Na₃Ag₂F₅ (sodium silver fluoride) (I4/mmm, no. 139) / SevenNet-l3i5 (machine-learned potential) / energy of formation -2.06 eV per atom
Sr₂TaSnO₆ (strontium tantalum tin oxide) (P4/mmm, no. 123) / GGA-PBE / energy of formation -2.52 eV per atom
AgIn5S8 (F-43m) / GGA-PBE (remark: doubtful: it includes the strain energy of another functional's geometry) / energy of formation -0.52 eV per atom
LaScTa₂O₈ (lanthanum scandium tantalum oxide) (P2, no. 3) / GGA-PBEsol / energy of formation -3.26 eV per atom
ordered In₀.₇₅Ga₀.₂₅P (P4̄3m, no. 215) / GGA-PBEsol / energy of formation -0.24 eV per atom
As1 Bi3 Se3 Te3 (R3m, no. 160) / PBE+D3(BJ) / energy of formation -0.25 eV per atom
Ge2 N2 O1 (Cmc2₁, no. 36) / GGA-PBEsol (remark: doubtful) / energy of formation -0.62 eV per atom
Ba1 Cl1 P1 Sn1 (R3m, no. 160) / PET-OMat-S (machine-learned potential) / energy of formation -1.22 eV per atom
Mo1 Re1 S3 Se1 (Pm, no. 6) / rVV10 / energy of formation -0.58 eV per atom
Ge3 Hf1 O8 (C2/m, no. 12) / MACE-MPA-0 (machine-learned potential) / energy of formation -2.21 eV per atom
LaYRu6Sn4 (P6/mmm) / MACE-MPA-0 (machine-learned potential) / energy of formation -0.15 eV per atom
Ag1 C1 Cd2 Cl1 (P4/mmm, no. 123) / GGA-PBE / energy of formation 0.28 eV per atom
Tc2Al (I4/mmm) / GGA-PBE (remark: doubtful: it includes the strain energy of another functional's geometry) / energy of formation -0.40 eV per atom
Pd₃Au₃In₂ intermetallic (R3̄m, no. 166) / MACE-MPA-0 (machine-learned potential) / energy of formation -0.28 eV per atom
Hf₂ZrTaN₄ (hafnium zirconium tantalum nitride) (Cmmm, no. 65) / PET-OMat-S (machine-learned potential) / energy of formation -1.60 eV per atom
LaYV₂O₆ (lanthanum yttrium vanadium oxide) (P3̄m1, no. 164), moments aligned ferromagnetically / r²SCAN (remark: doubtful: it includes the strain energy of another functional's geometry) / energy of formation -3.10 eV per atom
Ni₃Al₄ intermetallic (Cm, no. 8) / r²SCAN (remark: doubtful: it includes the strain energy of another functional's geometry) / energy of formation -0.45 eV per atom
Bi1 Ga1 In2 Sb2 (Cm, no. 8) / TPSS (remark: doubtful: it includes the strain energy of another functional's geometry) / energy of formation -0.02 eV per atom
anatase TiO₂ (I4₁/amd, no. 141) / SCAN (remark: doubtful: it includes the strain energy of another functional's geometry) / energy of formation -3.40 eV per atom [measured: formation enthalpy = -224.6 kcal/mol, or -3.247 eV/atom (anatase, 298 K)]
CuZnS₂ (copper zinc sulfide) (P4̄m2, no. 115) / GGA-PBE / energy of formation -0.46 eV per atom
Sr₂Hg₄CdTl intermetallic (R3̄m, no. 166) / GGA-PBE / energy of formation -0.38 eV per atom
TlGaSSe (P3m1) / PBE+D3(BJ) / energy of formation -0.37 eV per atom
ordered Hf₀.₅Ti₀.₅S₂ (P2/m, no. 10) / PBE+D3(BJ) / energy of formation -1.53 eV per atom
C3 Ge1 Si3 Sn1 (P3m1, no. 156) / PET-OMAD-S (machine-learned potential) / energy of formation 0.28 eV per atom